First-principles data

Q: What does MACE-MPA-0 (machine-learned potential) give for MnCrGa (No. 42)?
A: The Mn₂Ga–Cr₂Ga mixing energy (I4/mmm endmembers as reference) is -25.51 meV/atom.